First-principles data

| formula | system | functional | remark | result |
|---|---|---|---|---|
| polar orthorhombic Pca21 phase of ZrO2 in which aluminum replaces 6.25% of the cations, filling consecutive cation planes normal to c one at a time, and 1.56% of the oxygen atoms are removed for charge balance | σ = 0, Zr30Al2O63 simulation cell, monodomain, direction 1 = longest axis, direction 3 = +P defined from the fluorite structure | LDA | not checked against measurements | C11 360 GPa; C22 385 GPa; C33 382 GPa; C23 133 GPa; C13 119 GPa; C12 147 GPa |
| Pca21 ZrO2 with N replacing 1.56% of the anions and Cl replacing 1.56% of the anions | σ = 0, Zr32O62NCl simulation cell, monodomain, direction 1 = longest axis, direction 3 = +P defined from the fluorite structure | r2SCAN | not checked against measurements | C11 344 GPa; C22 375 GPa; C33 369 GPa; C23 122 GPa; C13 95 GPa; C12 130 GPa |
| polar orthorhombic (Pca21) Hf0.5Zr0.5O2 with Mg on 3.12% of the cation sites and Ta on 6.25% of the cation sites | mechanically free, single Zr15Hf14Ta2MgO64 SQS, monodomain, long axis as 1, polarization as 3, sign of P taken from the fluorite reference | HSE06 | not checked against measurements | C11 347 GPa; C22 406 GPa; C33 399 GPa; C23 128 GPa; C13 95 GPa; C12 131 GPa |
| ZrO2:Ho (Pca2₁, 6.25% cation-site substitution, 1.56% of O sites vacant for charge balance) | mechanically free, single Zr30Ho2O63 SQS, monodomain, long axis as 1, polarization as 3, sign of P taken from the fluorite reference | r2SCAN | not checked against measurements | C11 338 GPa; C22 373 GPa; C33 372 GPa; C23 125 GPa; C13 104 GPa; C12 135 GPa |
| La,Cl-codoped polar orthorhombic ZrO2 (Pca2₁) with La on 6.25% of cation sites and Cl on 3.12% of anion sites | mechanically free, single Zr30La2O62Cl2 SQS, monodomain, long axis as 1, polarization as 3, sign of P taken from the fluorite reference | HSE06 | not checked against measurements | C11 297 GPa; C22 353 GPa; C33 344 GPa; C23 112 GPa; C13 78 GPa; C12 116 GPa |
| Mn-doped wurtzite ZnO with Mn on 16.7% of cation sites | zero pressure, one Zn40Mn8O48 SQS, single-domain state | HSE06 | not checked against measurements | C11 202 GPa; C12 119 GPa; C13 105 GPa; C33 205 GPa; C44 40 GPa |
| O-deficient orthorhombic Pca2_1 Hf0.5Zr0.5O2 with uncompensated vacancies on 3.12% of the O sites | (001)-oriented film, ε = -2% (biaxial), one Hf16Zr16O62 special quasirandom structure, monodomain, x1 along the long cell axis, x3 along P referenced to fluorite | LDA | not checked against measurements | C11 455 GPa; C22 393 GPa; C33 384 GPa; C23 147 GPa; C13 152 GPa; C12 213 GPa |
| wurtzite Al0.67Sc0.33N co-doped with Ca (8.33% of cation sites) and Ti (8.33% of cation sites) | zero pressure, one Al24Sc16Ti4Ca4N48 SQS, single-domain state | HSE06 | not checked against measurements | C11 273 GPa; C12 148 GPa; C13 129 GPa; C33 161 GPa; C44 98 GPa |
| polar orthorhombic (Pca21) Hf0.5Zr0.5O2 with Al on 3.12% of the cation sites and P on 3.12% of the cation sites | mechanically free, single Hf15Zr15AlPO64 SQS, monodomain, long axis as 1, polarization as 3, sign of P taken from the fluorite reference | r2SCAN | not checked against measurements | C11 287 GPa; C22 366 GPa; C33 379 GPa; C23 124 GPa; C13 89 GPa; C12 108 GPa |
| wurtzite GaN co-doped with Sr (4.17% of cation sites) and Ge (4.17% of cation sites) | zero pressure, one Ga44Sr2Ge2N48 SQS, single-domain state | HSE06 | not checked against measurements | C11 337 GPa; C12 128 GPa; C13 100 GPa; C33 366 GPa; C44 92 GPa |
| wurtzite GaN with Ca on 8.33% of the cation sites and Nb on 4.17% of the cation sites | stress-free, one quasi-random Ga42Ca4Nb2N48 cell, single domain | HSE06 | not checked against measurements | C11 311 GPa; C12 127 GPa; C13 107 GPa; C33 313 GPa; C44 85 GPa |
| wurtzite ZnO with Na on 16.7% of the cation sites and In on 16.7% of the cation sites | stress-free, one quasi-random Zn32Na8In8O48 cell, single domain | r2SCAN+rVV10 | not checked against measurements; the gap is narrow, which makes responses unsure | C11 151 GPa; C12 97 GPa; C13 83 GPa; C33 117 GPa; C44 30 GPa |
| polar orthorhombic (Pca21) HfO2 with Ca on 6.25% of the cation sites and W on 6.25% of the cation sites | mechanically free, single Hf28Ca2W2O64 SQS, monodomain, long axis as 1, polarization as 3, sign of P taken from the fluorite reference | r2SCAN | not checked against measurements | C11 332 GPa; C22 384 GPa; C33 381 GPa; C23 123 GPa; C13 96 GPa; C12 124 GPa |
| wurtzite GaN with Li on 16.7% of the cation sites and Ta on 16.7% of the cation sites | stress-free, one quasi-random Ga32Li8Ta8N48 cell, single domain | LDA | not checked against measurements; the gap is narrow, which makes responses unsure | C11 247 GPa; C12 115 GPa; C13 86 GPa; C33 174 GPa; C44 70 GPa |
| polar orthorhombic (Pca21) Hf0.5Zr0.5O2 with N on 3.12% of the anion sites and compensating vacancies on 1.56% of the O sites | (001) film at -2% biaxial strain, one quasi-random Hf16Zr16O61N2 cell, single domain, axis 1 the long one and 3 along the polarization as counted from fluorite | r2SCAN+rVV10 | not checked against measurements | C11 457 GPa; C22 408 GPa; C33 434 GPa; C23 156 GPa; C13 144 GPa; C12 204 GPa |